Computed values

When rhombohedral GdScO2 [R-3m, #166] is calculated with r²SCAN, the ρ is 5.59 g/cc, the decomposition energy (negative if stable) is 101 meV/atom and the E_coh is 6.52 eV per atom.
When rhombohedral ZnGaAsS [R3m, #160] is calculated with r²SCAN+rVV10, the ρ is 4.78 g/cc, the decomposition energy (negative if stable) is 41 meV/atom and the E_coh is 3.38 eV per atom.
We ran r²SCAN on monoclinic Ta3W6Mo [P21/m, #11] and found that its ρ is 17.65 g/cc, its decomposition energy (negative if stable) is 25 meV/atom, its E_coh is 7.83 eV per atom and its DOS at EF is 0.39 per eV per atom.
When monoclinic HoLu7Ta8O32 [C2, #5] is calculated with r²SCANh, the ρ is 9.77 g/cc.